Simulation summary

Crystal; Symmetry; Theory; Bulk modulus B [GPa]; experimental value
wurtzite AlP; P63mc; GFN1-xTB (tight binding); 68; AlP (F-43m): bulk modulus 95 GPa